Crystal  Space group  Method  Result
Ba4Mg3In  P4/mmm  DFT (r2SCAN)  bulk modulus 18 GPa
triclinic Ba2HgCrO6  P-1  DFT (r2SCAN)  O 2p orbital occupancy per atom 5.0; barycentre of the filled part of the O 2p band referenced to the valence band edge Ev -2.80 eV